* diamond cubic Si in Fd-3m, no. 227, substitutional Te, charge +1, spin 1/2, about Td symmetry, nucleus: Si with 4 Si at 2.35 to 2.36 Å, 5.76 Å from the atom with the most spin, mean of 12 alike: hybrid DFT (HSE06) (remark: probably depends on the cell's size; sensitive to the k-mesh; the isotropic part lacks core polarization) isotropic ²⁹Si hyperfine coupling a -16.4 MHz, axial ²⁹Si hyperfine coupling b (A∥ = a + 2b) -0.27 MHz